Relaxed structures from a DFT study of these cases:
- a Si vacancy with added H near the interface of pseudomorphic Si0.5Ge0.5 on Si(001)
- a Si vacancy near the interface of pseudomorphic Si0.5Ge0.5 on Si(001)

They can include metastable forms and reference structures, such as a clean host or a free molecule. Learned potentials proposed many of the starting structures, and made any amorphous part.

A periodic cell (Ge60HSi179, charge -2, net moment 1 μB), relaxed in r2SCAN:
240
Lattice="12.174 0 0 0 12.174 0 0 0 33.1968" pbc="T T T"
Ge 7.909 0.6 0.694
Si 11.59 1.823 0.679
Si 3.043 3.027 0.734
Si 6.673 4.27 0.678
Ge 10.344 5.476 0.672
Ge 1.833 6.675 0.719
Si 5.465 7.969 0.694
Ge 9.118 9.167 0.706
Ge 0.629 10.316 0.704
Si 4.268 11.577 0.729
Ge 0.022 0.024 2.117
Si 3.65 1.21 2.117
Ge 7.249 2.455 2.115
Ge 10.994 3.631 2.105
Si 2.411 4.82 2.117
Ge 6.072 6.112 2.06
Ge 9.783 7.319 2.135
Si 1.226 8.5 2.129
Si 4.89 9.766 2.102
Si 8.479 10.965 2.131
Si 1.861 0.613 3.521
Si 5.442 1.791 3.524
Ge 9.125 3.041 3.529
Si 0.624 4.258 3.527
Ge 4.226 5.476 3.507
Ge 7.897 6.729 3.534
Si 11.633 7.879 3.524
Ge 3.055 9.148 3.517
Si 6.68 10.362 3.517
Ge 10.316 11.555 3.515
Si 0.02 6.063 4.897
Si 3.643 7.303 4.911
Si 7.281 8.561 4.905
Ge 10.987 9.697 4.914
Si 2.461 11.001 4.914
Si 6.076 12.169 4.908
Ge 9.72 1.209 4.999
Ge 1.219 2.425 4.95
Ge 4.857 3.617 4.95
Ge 8.494 4.87 4.973
Si 7.846 0.61 6.336
Ge 1.84 6.655 6.323
Ge 5.47 7.899 6.301
Ge 9.116 9.084 6.332
Ge 0.64 10.409 6.344
Si 4.262 11.591 6.287
Si 11.572 1.81 6.383
Si 3.032 3.049 6.374
Si 6.681 4.215 6.361
Ge 10.391 5.471 6.359
Si 7.257 2.408 7.725
Si 10.986 3.618 7.738
Ge 4.845 9.772 7.713
Ge 8.543 10.98 7.734
Si 0 0.029 7.792
Ge 3.652 1.208 7.754
Si 2.458 4.841 7.76
Ge 6.078 6.044 7.764
Si 9.713 7.271 7.769
Ge 1.197 8.514 7.751
Ge 9.122 3.006 9.09
Si 7.917 6.681 9.139
Si 1.813 0.605 9.169
Si 5.481 1.852 9.155
Ge 0.625 4.226 9.173
Si 4.242 5.432 9.163
Ge 11.519 7.89 9.196
Ge 3.029 9.142 9.194
Ge 6.694 10.357 9.163
Si 10.375 11.538 9.152
Si 4.832 3.625 10.547
Ge 8.509 4.856 10.535
Ge 6.1 0.049 10.589
Ge 9.728 1.171 10.562
Si 1.259 2.396 10.584
Si 0.026 6.06 10.581
Ge 3.656 7.25 10.594
Ge 7.306 8.485 10.579
Si 10.909 9.742 10.568
Si 2.396 10.988 10.554
Si 7.929 0.599 12.022
Ge 11.595 1.788 11.983
Si 3.051 3.021 11.966
Ge 6.662 4.2 11.974
Ge 10.364 5.468 11.97
Si 1.816 6.625 11.98
Si 5.484 7.872 11.985
Si 9.119 9.169 11.973
Ge 0.577 10.351 11.955
Ge 4.211 11.584 11.97
Si 3.647 1.238 13.375
Si 7.323 2.396 13.4
Ge 10.942 3.622 13.437
Si 2.429 4.821 13.361
Ge 6.052 6.06 13.424
Ge 9.685 7.324 13.38
Ge 1.217 8.471 13.358
Ge 4.884 9.711 13.365
Si 8.549 10.962 13.377
Si 12.144 12.14 13.408
Ge 1.823 0.591 14.755
Ge 5.484 1.786 14.811
Si 9.086 3.011 14.818
Si 0.635 4.252 14.765
Si 4.201 5.427 14.795
Si 7.899 6.652 14.807
Ge 11.533 7.939 14.818
Ge 3.056 9.067 14.818
Ge 6.732 10.356 14.803
Si 10.341 11.542 14.784
Ge 9.668 1.156 16.235
Ge 1.209 2.444 16.198
Si 4.862 3.647 16.179
Si 8.509 4.84 16.169
Ge 0.013 6.051 16.191
Si 3.665 7.226 16.197
Ge 7.304 8.467 16.226
Si 10.92 9.769 16.214
Ge 2.459 10.947 16.237
Si 6.076 12.136 16.256
Si 6.69 4.241 17.545
Si 11.543 1.8 17.583
Si 3.076 3.027 17.576
Si 10.326 5.433 17.551
Si 1.847 6.692 17.579
Si 5.419 7.92 17.593
Si 9.134 9.143 17.615
Si 0.575 10.339 17.573
Si 7.868 0.441 17.705
Si 4.314 11.461 17.65
Si 3.675 1.184 18.919
Si 7.298 2.399 18.911
Si 10.943 3.632 18.927
Si 2.452 4.86 18.929
Si 6.097 6.084 18.903
Si 9.748 7.272 18.896
Si 1.222 8.524 18.932
Si 12.156 12.159 18.944
Si 5.088 9.729 19.059
Si 8.354 10.743 19.157
Si 3.1 9.167 20.203
Si 1.83 0.612 20.273
Si 5.457 1.891 20.288
Si 9.112 3.043 20.282
Si 0.608 4.262 20.271
Si 4.268 5.519 20.28
Si 7.907 6.749 20.266
Si 11.561 7.906 20.267
Si 10.299 11.53 20.257
H 6.363 11.162 20.815
Si 7.34 8.768 21.351
Si 9.736 1.204 21.622
Si 1.218 2.439 21.631
Si 4.862 3.707 21.643
Si 8.519 4.905 21.611
Si 0.014 6.096 21.631
Si 3.674 7.369 21.61
Si 10.967 9.742 21.637
Si 2.453 10.953 21.611
Si 6.045 0.133 21.71
Si 5.583 8.022 22.844
Si 9.092 9.126 22.919
Si 7.922 0.644 23.013
Si 11.559 1.832 22.983
Si 3.039 3.069 22.993
Si 6.704 4.305 22.99
Si 10.349 5.497 22.982
Si 1.854 6.722 22.973
Si 0.626 10.354 22.974
Si 4.234 11.604 23.012
Si 0.003 0.005 24.34
Si 10.958 3.669 24.342
Si 2.44 4.9 24.347
Si 6.098 6.18 24.283
Si 9.739 7.34 24.325
Si 1.228 8.535 24.344
Si 4.893 9.751 24.307
Si 8.528 10.95 24.322
Si 3.635 1.249 24.366
Si 7.314 2.475 24.358
Si 1.814 0.632 25.716
Si 5.481 1.851 25.706
Si 9.139 3.068 25.718
Si 0.611 4.286 25.704
Si 4.288 5.52 25.674
Si 7.918 6.721 25.686
Si 11.567 7.928 25.697
Si 3.067 9.144 25.683
Si 6.7 10.364 25.69
Si 10.343 11.571 25.694
Si 6.091 0.014 27.057
Si 9.744 1.226 27.065
Si 1.213 2.461 27.072
Si 4.878 3.686 27.053
Si 8.522 4.898 27.065
Si 0.002 6.109 27.07
Si 3.657 7.321 27.056
Si 7.308 8.539 27.057
Si 10.96 9.752 27.064
Si 2.446 10.968 27.051
Si 7.912 0.62 28.424
Si 11.567 1.841 28.432
Si 3.053 3.068 28.419
Si 6.7 4.274 28.429
Si 10.348 5.497 28.43
Si 1.835 6.712 28.426
Si 5.482 7.921 28.418
Si 9.13 9.145 28.427
Si 0.619 10.362 28.416
Si 4.265 11.58 28.42
Si 0.017 0.013 29.787
Si 3.654 1.234 29.78
Si 7.301 2.441 29.793
Si 10.956 3.665 29.793
Si 2.443 4.887 29.791
Si 6.082 6.096 29.789
Si 9.732 7.318 29.793
Si 1.223 8.541 29.786
Si 4.871 9.746 29.776
Si 8.522 10.972 29.791
Si 0.621 4.264 31.149
Si 11.565 7.928 31.14
Si 3.053 9.142 31.15
Si 6.687 10.357 31.145
Si 10.36 11.581 31.142
Si 1.842 0.616 31.16
Si 5.468 1.837 31.158
Si 9.13 3.046 31.153
Si 4.264 5.488 31.166
Si 7.901 6.705 31.155
Si 9.768 1.227 32.515
Si 1.237 2.442 32.528
Si 4.848 3.654 32.536
Si 8.485 4.862 32.504
Si 0.007 6.098 32.484
Si 3.669 7.326 32.52
Si 7.279 8.531 32.511
Si 10.958 9.754 32.496
Si 2.474 10.966 32.524
Si 6.057 12.172 32.51

A periodic cell (Ge60HSi179, charge -3), relaxed in r2SCAN:
240
Lattice="12.174 0 0 0 12.174 0 0 0 33.1968" pbc="T T T"
Ge 7.914 0.6 0.694
Si 11.594 1.823 0.679
Si 3.048 3.027 0.735
Si 6.678 4.269 0.679
Ge 10.349 5.476 0.672
Ge 1.836 6.677 0.724
Si 5.471 7.971 0.695
Ge 9.123 9.169 0.706
Ge 0.633 10.316 0.703
Si 4.272 11.578 0.732
Ge 0.025 0.024 2.117
Si 3.65 1.21 2.116
Ge 7.25 2.454 2.115
Ge 10.995 3.63 2.106
Si 2.412 4.819 2.118
Ge 6.073 6.112 2.059
Ge 9.785 7.32 2.137
Si 1.227 8.502 2.132
Si 4.893 9.766 2.102
Si 8.48 10.964 2.132
Si 1.861 0.615 3.522
Si 5.442 1.792 3.522
Ge 9.125 3.043 3.53
Si 0.624 4.259 3.527
Ge 4.226 5.477 3.507
Ge 7.896 6.731 3.534
Si 11.634 7.881 3.526
Ge 3.055 9.152 3.517
Si 6.682 10.364 3.517
Ge 10.317 11.559 3.514
Ge 1.216 2.426 4.949
Si 0.017 6.063 4.895
Si 3.64 7.304 4.91
Si 7.279 8.563 4.905
Ge 10.986 9.699 4.912
Si 2.459 11.003 4.915
Si 6.074 12.17 4.906
Ge 9.718 1.21 4.998
Ge 4.854 3.617 4.951
Ge 8.488 4.872 4.971
Si 7.842 0.612 6.334
Ge 1.837 6.656 6.321
Ge 5.465 7.902 6.299
Ge 9.115 9.086 6.331
Ge 0.638 10.414 6.341
Si 4.261 11.593 6.286
Si 11.568 1.813 6.382
Si 3.028 3.052 6.373
Si 6.677 4.217 6.361
Ge 10.385 5.476 6.356
Si 7.25 2.409 7.722
Si 10.979 3.621 7.733
Ge 1.19 8.515 7.747
Ge 4.84 9.773 7.712
Ge 8.539 10.982 7.732
Si 12.17 0.031 7.791
Ge 3.645 1.208 7.75
Si 2.452 4.842 7.757
Ge 6.071 6.047 7.761
Si 9.708 7.275 7.77
Ge 9.115 3.009 9.083
Si 7.909 6.688 9.134
Si 10.37 11.541 9.15
Si 1.807 0.609 9.168
Si 5.473 1.855 9.152
Ge 0.616 4.23 9.167
Si 4.235 5.435 9.16
Ge 11.514 7.891 9.197
Ge 3.02 9.145 9.191
Ge 6.69 10.36 9.161
Si 4.822 3.628 10.544
Ge 8.501 4.86 10.524
Ge 6.093 0.052 10.586
Ge 9.718 1.174 10.556
Si 1.247 2.401 10.578
Si 0.019 6.061 10.58
Ge 3.644 7.252 10.593
Ge 7.297 8.488 10.578
Si 10.901 9.744 10.564
Si 2.385 10.991 10.552
Si 7.921 0.604 12.02
Ge 11.582 1.794 11.977
Si 3.037 3.031 11.961
Ge 6.658 4.203 11.963
Ge 10.355 5.468 11.961
Si 1.805 6.626 11.982
Si 5.472 7.875 11.982
Si 9.112 9.171 11.97
Ge 0.565 10.356 11.954
Ge 4.201 11.589 11.964
Si 3.634 1.247 13.361
Si 7.319 2.405 13.392
Ge 10.929 3.622 13.437
Si 2.418 4.824 13.365
Ge 6.042 6.058 13.411
Ge 9.682 7.323 13.371
Ge 1.198 8.473 13.359
Ge 4.87 9.716 13.358
Si 8.539 10.963 13.373
Si 12.123 12.147 13.402
Ge 1.802 0.606 14.736
Ge 5.472 1.811 14.787
Si 9.077 3.006 14.825
Si 0.621 4.254 14.767
Si 4.197 5.431 14.791
Si 7.895 6.641 14.786
Ge 11.517 7.941 14.827
Ge 3.041 9.07 14.812
Ge 6.719 10.36 14.793
Si 10.326 11.543 14.789
Ge 9.646 1.15 16.247
Ge 1.194 2.442 16.2
Si 4.856 3.656 16.182
Si 8.503 4.841 16.169
Ge 0.01 6.054 16.196
Si 3.66 7.233 16.194
Ge 7.306 8.456 16.194
Si 10.897 9.768 16.227
Ge 2.41 10.956 16.207
Si 6.057 12.161 16.219
Si 11.526 1.791 17.59
Si 3.064 3.037 17.573
Si 6.686 4.248 17.55
Si 10.324 5.429 17.553
Si 1.851 6.699 17.582
Si 5.434 7.922 17.571
Si 9.103 9.129 17.62
Si 0.556 10.342 17.581
Si 4.267 11.509 17.579
Si 7.825 0.427 17.701
Si 3.644 1.188 18.911
Si 7.285 2.394 18.908
Si 10.938 3.627 18.931
Si 2.454 4.867 18.932
Si 6.112 6.1 18.91
Si 9.769 7.272 18.9
Si 1.27 8.543 18.935
Si 5.125 9.812 18.934
Si 12.09 12.141 18.962
Si 8.192 10.664 19.167
Si 3.181 9.199 20.193
Si 1.795 0.602 20.269
Si 5.443 1.877 20.283
Si 9.108 3.022 20.284
Si 0.609 4.261 20.271
Si 4.28 5.52 20.28
Si 7.939 6.737 20.281
Si 11.592 7.914 20.268
Si 10.205 11.48 20.263
H 6.359 11.136 20.872
Si 7.432 8.742 21.416
Si 9.729 1.181 21.623
Si 1.216 2.436 21.631
Si 4.868 3.701 21.641
Si 8.531 4.885 21.613
Si 0.031 6.098 21.632
Si 3.707 7.382 21.603
Si 10.975 9.733 21.642
Si 2.47 10.96 21.609
Si 6.041 0.134 21.727
Si 5.61 8.026 22.852
Si 7.923 0.638 23.028
Si 11.56 1.82 22.978
Si 3.042 3.07 22.991
Si 6.712 4.297 22.991
Si 10.364 5.489 22.982
Si 1.876 6.734 22.966
Si 9.144 9.102 22.974
Si 0.641 10.352 22.968
Si 4.234 11.613 23.028
Si 0.016 0 24.339
Si 10.967 3.66 24.34
Si 2.455 4.906 24.34
Si 6.11 6.177 24.282
Si 1.24 8.536 24.343
Si 4.906 9.753 24.31
Si 8.54 10.945 24.336
Si 3.639 1.258 24.375
Si 7.321 2.473 24.369
Si 9.771 7.314 24.359
Si 1.821 0.631 25.72
Si 5.489 1.851 25.715
Si 9.149 3.067 25.724
Si 0.624 4.284 25.698
Si 4.302 5.519 25.676
Si 7.928 6.712 25.694
Si 11.594 7.922 25.716
Si 3.08 9.141 25.684
Si 6.711 10.363 25.699
Si 10.359 11.569 25.701
Si 6.098 0.013 27.063
Si 9.756 1.224 27.068
Si 1.222 2.461 27.072
Si 4.89 3.686 27.063
Si 8.529 4.891 27.073
Si 0.022 6.1 27.077
Si 3.669 7.318 27.058
Si 7.319 8.534 27.062
Si 10.973 9.749 27.069
Si 2.456 10.965 27.053
Si 7.923 0.619 28.426
Si 11.577 1.842 28.434
Si 3.061 3.066 28.422
Si 6.71 4.271 28.439
Si 10.36 5.494 28.43
Si 1.85 6.709 28.433
Si 5.492 7.918 28.422
Si 9.14 9.144 28.43
Si 0.631 10.362 28.42
Si 4.273 11.578 28.424
Si 0.026 0.013 29.79
Si 3.659 1.232 29.781
Si 7.31 2.436 29.798
Si 10.963 3.665 29.797
Si 2.455 4.885 29.797
Si 6.09 6.094 29.794
Si 9.742 7.315 29.794
Si 1.232 8.54 29.789
Si 4.879 9.744 29.778
Si 8.529 10.971 29.793
Si 11.573 7.928 31.143
Si 6.694 10.358 31.147
Si 10.367 11.581 31.143
Si 1.848 0.617 31.165
Si 5.474 1.835 31.158
Si 9.138 3.046 31.157
Si 0.628 4.264 31.151
Si 4.273 5.487 31.172
Si 7.911 6.705 31.157
Si 3.061 9.142 31.153
Si 9.774 1.226 32.516
Si 1.24 2.442 32.53
Si 4.854 3.65 32.539
Si 8.49 4.861 32.506
Si 0.012 6.097 32.486
Si 3.674 7.325 32.524
Si 7.285 8.53 32.512
Si 10.963 9.753 32.494
Si 2.48 10.965 32.527
Si 6.06 12.17 32.512

A periodic cell (Ge60HSi179, charge -1), relaxed in r2SCAN:
240
Lattice="12.174 0 0 0 12.174 0 0 0 33.1968" pbc="T T T"
Ge 7.924 0.603 0.69
Si 11.603 1.827 0.673
Si 3.056 3.031 0.731
Si 6.688 4.272 0.672
Ge 10.359 5.479 0.666
Ge 1.846 6.679 0.716
Si 5.478 7.971 0.691
Ge 9.131 9.17 0.701
Ge 0.643 10.322 0.699
Si 4.281 11.58 0.727
Ge 0.03 0.027 2.113
Si 3.656 1.213 2.116
Ge 7.255 2.456 2.112
Ge 11 3.634 2.102
Si 2.418 4.822 2.115
Ge 6.079 6.112 2.057
Ge 9.79 7.321 2.132
Si 1.233 8.503 2.126
Si 4.897 9.767 2.101
Si 8.486 10.966 2.128
Si 1.864 0.617 3.521
Si 5.446 1.795 3.523
Ge 9.128 3.046 3.527
Si 0.627 4.261 3.526
Ge 4.231 5.479 3.506
Ge 7.901 6.732 3.532
Si 11.637 7.883 3.522
Ge 3.058 9.151 3.516
Si 6.684 10.366 3.516
Ge 10.321 11.56 3.512
Si 0.017 6.065 4.897
Si 3.64 7.304 4.912
Si 7.278 8.562 4.905
Ge 10.985 9.7 4.913
Si 2.458 11.002 4.915
Si 6.072 12.172 4.908
Ge 9.718 1.212 4.997
Ge 1.216 2.428 4.951
Ge 4.854 3.619 4.952
Ge 8.489 4.873 4.973
Si 7.84 0.616 6.335
Ge 1.835 6.657 6.326
Ge 5.464 7.903 6.302
Ge 9.112 9.087 6.331
Ge 0.634 10.411 6.346
Si 4.256 11.595 6.289
Si 11.566 1.813 6.384
Si 3.026 3.054 6.377
Si 6.674 4.221 6.365
Ge 10.385 5.475 6.359
Si 7.247 2.411 7.727
Si 10.975 3.62 7.739
Ge 4.831 9.773 7.715
Ge 8.53 10.983 7.732
Si 12.163 0.031 7.793
Ge 3.639 1.21 7.759
Si 2.445 4.844 7.765
Ge 6.062 6.049 7.771
Si 9.701 7.273 7.77
Ge 1.182 8.514 7.756
Ge 9.109 3.011 9.093
Si 7.902 6.687 9.141
Si 1.798 0.608 9.175
Si 5.468 1.859 9.159
Ge 0.609 4.228 9.178
Si 4.222 5.44 9.174
Ge 11.501 7.89 9.202
Ge 3.012 9.146 9.199
Ge 6.679 10.362 9.162
Si 10.359 11.541 9.151
Ge 8.491 4.861 10.538
Ge 6.081 0.053 10.59
Ge 9.706 1.171 10.563
Si 1.236 2.396 10.591
Si 4.815 3.631 10.555
Si -0.001 6.057 10.59
Ge 3.624 7.258 10.609
Ge 7.285 8.49 10.58
Si 10.885 9.745 10.568
Si 2.372 10.989 10.561
Si 7.906 0.604 12.026
Ge 11.565 1.787 11.989
Si 3.03 3.024 11.969
Ge 6.646 4.211 11.981
Ge 10.338 5.464 11.987
Si 1.775 6.634 11.998
Si 5.462 7.877 11.988
Si 9.094 9.176 11.977
Ge 0.546 10.357 11.961
Ge 4.19 11.591 11.97
Si 3.625 1.24 13.38
Si 7.302 2.402 13.402
Si 2.396 4.82 13.361
Ge 6.035 6.074 13.433
Ge 9.659 7.333 13.384
Ge 1.151 8.481 13.383
Ge 4.857 9.717 13.366
Si 8.518 10.966 13.384
Si 12.098 12.137 13.418
Ge 10.907 3.608 13.454
Ge 1.78 0.608 14.743
Ge 5.465 1.8 14.812
Si 9.049 2.997 14.846
Si 0.603 4.247 14.766
Si 4.176 5.419 14.783
Si 7.883 6.668 14.818
Ge 3.018 9.069 14.804
Ge 6.7 10.364 14.807
Si 10.295 11.539 14.812
Ge 11.463 7.964 14.869
Ge 1.178 2.445 16.209
Si 4.84 3.655 16.185
Si 8.492 4.85 16.17
Ge 12.153 6.05 16.184
Si 3.607 7.212 16.171
Ge 7.301 8.495 16.245
Ge 2.366 10.944 16.2
Ge 9.616 1.132 16.284
Si 10.802 9.787 16.296
Si 6.068 12.154 16.258
Si 6.676 4.26 17.538
Si 5.404 7.838 17.526
Si 11.507 1.802 17.596
Si 3.05 3.039 17.578
Si 10.309 5.436 17.553
Si 1.81 6.678 17.573
Si 0.507 10.345 17.582
Si 4.214 11.57 17.558
Si 7.803 0.434 17.794
Si 9.004 9.208 17.784
Si 4.697 9.659 18.813
Si 3.643 1.217 18.946
Si 7.27 2.436 18.914
Si 10.931 3.641 18.937
Si 2.435 4.865 18.931
Si 6.091 6.075 18.925
Si 9.729 7.271 18.902
Si 1.144 8.503 18.905
Si 12.087 12.153 18.959
Si 8.159 10.803 19.509
H 5.829 9.973 19.722
Si 1.79 0.603 20.278
Si 5.478 1.852 20.31
Si 9.113 3.024 20.287
Si 0.604 4.258 20.277
Si 4.263 5.493 20.279
Si 7.932 6.688 20.28
Si 11.534 7.894 20.285
Si 2.951 9.119 20.254
Si 10.264 11.536 20.358
Si 7.495 8.725 21.36
Si 6.329 12.123 21.381
Si 1.241 2.446 21.639
Si 4.884 3.687 21.642
Si 8.547 4.866 21.633
Si 0.035 6.094 21.638
Si 3.699 7.349 21.609
Si 2.497 10.978 21.62
Si 9.776 1.239 21.68
Si 11.027 9.744 21.669
Si 5.627 8.052 22.804
Si 4.447 11.577 22.822
Si 7.921 0.642 22.972
Si 11.606 1.852 23.01
Si 3.074 3.058 22.989
Si 6.723 4.287 22.991
Si 10.378 5.488 22.992
Si 1.881 6.715 22.983
Si 9.174 9.135 22.967
Si 0.687 10.366 22.998
Si 6.144 6.189 24.25
Si 3.74 1.192 24.261
Si 7.337 2.458 24.349
Si 2.472 4.889 24.346
Si 9.776 7.323 24.344
Si 4.944 9.776 24.261
Si 8.558 10.978 24.316
Si 0.043 0.012 24.351
Si 10.994 3.675 24.364
Si 1.269 8.534 24.351
Si 4.326 5.534 25.649
Si 1.903 0.618 25.66
Si 5.509 1.84 25.685
Si 9.162 3.062 25.71
Si 0.649 4.288 25.714
Si 7.943 6.719 25.687
Si 11.606 7.931 25.703
Si 3.121 9.156 25.659
Si 6.736 10.367 25.677
Si 10.376 11.579 25.695
Si 6.12 0.013 27.047
Si 1.274 2.443 27.039
Si 4.911 3.688 27.025
Si 3.697 7.331 27.038
Si 2.487 10.97 27.034
Si 9.774 1.23 27.064
Si 8.547 4.891 27.059
Si 0.034 6.112 27.074
Si 7.335 8.543 27.051
Si 10.988 9.757 27.062
Si 7.939 0.62 28.419
Si 11.614 1.837 28.408
Si 3.088 3.076 28.403
Si 6.723 4.27 28.419
Si 10.374 5.497 28.425
Si 1.87 6.724 28.416
Si 5.512 7.924 28.414
Si 9.156 9.146 28.423
Si 0.655 10.368 28.403
Si 4.297 11.581 28.413
Si 0.045 0.015 29.777
Si 3.683 1.239 29.77
Si 7.323 2.44 29.787
Si 10.99 3.661 29.776
Si 2.469 4.892 29.778
Si 6.105 6.094 29.781
Si 9.754 7.317 29.788
Si 1.249 8.549 29.778
Si 4.895 9.748 29.772
Si 8.544 10.972 29.788
Si 9.158 3.046 31.139
Si 0.645 4.269 31.139
Si 7.921 6.705 31.149
Si 11.588 7.932 31.132
Si 3.075 9.147 31.147
Si 6.708 10.358 31.143
Si 10.384 11.584 31.133
Si 1.866 0.623 31.151
Si 5.49 1.839 31.155
Si 4.284 5.491 31.16
Si 9.785 1.228 32.508
Si 1.253 2.446 32.521
Si 4.863 3.655 32.531
Si 8.504 4.86 32.495
Si 0.024 6.101 32.477
Si 3.684 7.327 32.515
Si 7.294 8.53 32.508
Si 10.974 9.756 32.49
Si 2.491 10.972 32.519
Si 6.073 12.173 32.508
